Computed values

Mg2SnGeN4 [Pmn2_1], plane: (1 0 0), donors: 10, acceptors: 10, bias: 0.6, permittivity: 11.7 by Kwant, on bands from HSE06 with spin-orbit coupling (remark: with a chosen permittivity of 11.7) => tunnelling current at a reverse bias of 0.6 V 2.1 log₁₀ of A/cm², tunnelling resistance at zero bias -0.4 log₁₀ of Ω cm², peak forward tunnelling current -1.33 log₁₀ of A/cm²